Formula	Symmetry	System	Method	Remark	Result
TiC	Fm-3m	Ni migration by the vacancy mechanism, on C's site, paired with a vacancy of C	PBEsol on r²SCAN geometries	not checked against measurements	solute–vacancy binding energy (positive = attractive) 0.15 eV
non-crystalline Al2SiO5	-	reaction Si-O + H2O → Si-OH + H-O of one molecule with one Si-O bond, single site chosen for a low-energy product: bond length 1.61 Å, Si under attack bound to 4 O, departing O bound to 1 Si and 1 Al with a bond angle of 113°	r²SCAN+rVV10	not checked against measurements; a learned potential made the glass; other bonds change too; the search is unsure in glasses with a metal	E(pre-reaction complex) − E(empty glass) − E(free molecule) -1.72 eV
clean W(110)	-	N atom (in C8H23N4Zr; bonded to 2 C and Zr, and to 2 W of the surface) of reacted Zr(NMe2)4 (split into C8H23N4Zr (on W) and H (on W)), at a coverage of 0.88/nm²	PBEsol ΔSCF on r²SCAN+rVV10 geometries	not checked against measurements; other products may be lower	N 1s XPS chemical shift vs. N bonded to 2 C and Zr in gas-phase Zr[N(CH3)2]4 (adsorbate-free surface work function added) 1.19 eV
monoclinic hafnium(IV) oxide	-	Hf vacancy, charge -1, spin 1/2, about C1 symmetry, nucleus: Hf with 7 O at 2.05 to 2.24 Å, 5.77 Å from the atom with the most spin	r²SCAN on HSE06 geometries	the state is in doubt	integrated spin magnetization in the atom's Voronoi volume 0.000 electrons
dissociative attachment process e + MoH4 → H + MoH3⁻ in the gas phase	-	-	B2GP-PLYP-D3(BJ)//ωB97X-D3(BJ)	not checked against measurements	thermodynamic threshold (T = 0 K) 1.33 eV
the aqueous oxidation of the Si-Si bond of SiH(OSiH3)2-SiH3 (a cluster model of silicon's native oxide) by H2O2	-	3 further explicit waters, etchant at 1 mol/L, multistep oxidation	r²SCAN-D4/SMD//B3LYP-D4	this method missed its lab check; in ωB97M-V/SMD it lies below a neighboring minimum, so is no barrier from that side	Gibbs free energy of the first transition state (Si-O bond formation and H transfer) relative to the separated reactants at 25 °C 51.4 kJ mol⁻¹
cubic zinc-blende GaN with 16.7% of the cations substituted by Ca and 16.7% by Ti	-	relaxed lattice parameters and positions (zero stress), one Ga32Ca8Ti8N48 SQS, no configurational averaging	r²SCAN+rVV10	-	average Bader charge of Ga 1.62 e; average Bader charge of Ti 2.01 e; average Bader charge of Ca 1.45 e; average Bader charge of N -1.66 e
a-Ga-Zn-O (cation ratio Ga:Zn = 1:1)	-	Ga atom (neighbours O at 1.84, 1.90 and 1.91 Å; nearest metal Zn at 2.74 Å; 1.82 Å from the defect) with the most spin in its sphere at an O vacancy (charge +1; the missing O was bonded to 2 Ga and 1 Zn; nearest metals Zn at 1.5 Å, Ga at 1.8 Å, Ga at 3.0 Å, Ga at 3.1 Å and Ga at 3.3 Å)	r²SCAN	not checked against measurements; a learned potential made the glass; this method's Ga and In couplings were 30 to 70% too small in two measured radicals; the isotropic part lacks core polarization; this form is never the stable one in HSE06	isotropic hyperfine coupling a_iso of gallium-69 2183 MHz; ⁶⁹Ga hyperfine tensor eigenvalue closest to zero 2120 MHz; intermediate-magnitude principal value of the ⁶⁹Ga hyperfine tensor 2121 MHz; largest-magnitude ⁶⁹Ga A-tensor principal component 2306 MHz
polar Pca2_1 HfO2(001) slab between the (0001) faces of two hafnium electrodes shorted together	-	8-cation-layer monodomain film, sharp interfaces, hcp Hf electrodes strained to the film lattice, P referenced to cubic fluorite	r²SCAN+rVV10	not checked against measurements; the electrode is strained by up to 5.6%	out-of-plane electric field in the film (negative when opposite to the polarization) 2.5 MV/cm
splitting of chemisorbed Ta(CH3)2Cl into adsorbed Ta(CH3)2 and a chlorine adatom on Si-terminated TaSi2(10-12)	-	-	rev-vdW-DF2	this method puts whole depositions too far uphill; the surface itself rearranges	reaction energy with each species adsorbed separately 0.21 eV
single cobalt atom on free-standing graphene with a C monovacancy under a 4% biaxial tensile strain	-	at the relaxed adatom position	r²SCAN+rVV10	-	QTAIM charge of Co 0.69 e; local magnetic moment on the Co atom from Hirshfeld partitioning 0.36 Bohr magnetons; total magnetization 1 Bohr magnetons; r_min(Co–C) 1.78 Å
fragmentation of an isolated Mn(OH)(CO)3 molecule into Mn(OH)(CO)2⁻ and CO upon electron attachment	-	-	r²SCAN-D4//ωB97X-D3(BJ)	not checked against measurements; the double hybrid and the other functionals disagree; a ground state's spin is unsure	thermodynamic threshold (T = 0 K) 0.42 eV
gas-phase dissociative ionization e⁻ + Ti(OMe)3(SMe) → Ti(OMe)2(SMe) + OCH3⁺ (rearranged) + 2 e⁻	-	-	r²SCAN-D4//ωB97X-D3(BJ)	not checked against measurements	thermodynamic threshold (T = 0 K) 11.59 eV
(N2)_i in a-In2O3	-	adjacent to a void, where the charge 0 state is an N2 molecule with no metal bound to either N, Fermi energy at the conduction band edge, relative to gaseous N2	HSE	a learned potential made the glass; not checked against measurements; without dispersion; one site in one model	E^f (q = 0) 1.65 eV
Mo(111) with subsurface interstitial Si	-	Si: 1.9 at./nm², strongest-binding site 2.15–4.3 Å deep	r²SCAN+rVV10 on rescaled rev-vdW-DF2 geometries	the same calculation in rev-vdW-DF2 missed its lab check on pure metals	absorption energy (Si taken from solid Si, negative if exothermic) 4.94 eV; energy relative to adsorbed Si 6.76 eV
iridium(IV) oxide	P42/mnm	rutile-type structure, in tension along [100], other stresses relaxed	GGA-PBEsol	-	true tensile stress at 1% strain 1.01 GPa; true tensile stress at 2.5% strain 2.62 GPa; true tensile stress at 5% strain 5.62 GPa; true tensile stress at 7.5% strain 9.13 GPa; true tensile stress at 10% strain 13.2 GPa; true tensile stress at 12.5% strain 18.0 GPa
the (20-25) twin boundary in WC-type TaN	-	-	GGA-PBEsol	not checked against measurements	grain boundary energy 2.229 J m⁻²
an adatom of Zr on free-standing monolayer 1T-ZrS2	-	-	rev-vdW-DF2	not checked against measurements	binding energy of the free neutral atom to the sheet (positive if bound) 6.15 eV
the gas-phase reaction AlH2(NEt2) → AlH2(NHEt) + C2H4	-	-	transition-state theory on ωB97M-V//PBE0-D3(BJ)	not checked against measurements	log10 of the first-order rate coefficient at the high-pressure limit, in s⁻¹, at 200 °C -20.9; log10 of the first-order rate coefficient at the high-pressure limit, in s⁻¹, at 300 °C -14.8; log10 of the first-order rate coefficient at the high-pressure limit, in s⁻¹, at 400 °C -10.5
rhombohedral moly disulfide	-	Zn-on-Mo substitution, dopant-favourable growth limit, (Δμ_Zn, Δμ_Mo) = (-1.95, -2.97) eV with respect to the elements	r²SCAN+rVV10 with HSE06 band edges	not converged with the cell's size; not checked against measurements	defect formation energy at the valence band maximum (q = +1) 4.37 eV
rearranged model of OH-containing a-Ta2O5 with HF adsorbed at an areal density of 0.8 nm⁻²	-	removal of one surface atom as H2O(g), surface unit cell of 1.27 nm²	HSE06//r²SCAN+rVV10	not checked against measurements; an upper bound; one patch of a glass that a learned potential made	E_removal (easiest site found, any ligands from the surface) 0.91 eV
S at the Σ13 symmetric tilt grain boundary of fcc Cu with boundary plane (510) and tilt axis [001]	-	Γ = 1/0.98 atoms/nm²	GGA-PBEsol	only its sign in r2SCAN was checked against measurements	free-surface minus interface segregation energy per solute atom (Rice-Wang, negative = embrittling), with the solute at its as-cleaved surface site -1.48 eV
silylation channel of the gas-phase WO2Cl2 + SiH4 reaction leading to WO2(SiH3)Cl + HCl	-	-	PBE0-D3(BJ)//ωB97X-D3(BJ)	not checked against measurements	enthalpy change from reactants to products at 298 K 109.8 kJ mol⁻¹
freestanding Hf0.5Zr0.5O2 membrane with (100) faces and 4 cation layers, derived from the polar oIII polymorph (Pca2_1)	-	c as the polar axis, Hf and Zr alternating plane by plane, 2 O removed from each face of the 26 Å² slab cell with 2 F added for each one	r²SCAN+rVV10	not checked against measurements; the k-mesh can miss a band edge	electron affinity E_vac − E_C (bulk E_C, surface with positive bound polarization charge) 4.92 eV; depth of the bulk conduction band minimum below the vacuum level of the negative polar face 4.95 eV